Computed values

AM05 gives Hg₃In₃AsP₂Se₃ in Cm (remark: doubtful: it includes the strain energy of another functional's geometry) an energy of mixing from HgInAsSe and HgInPSe in the R3m structure of 0.230 meV/atom.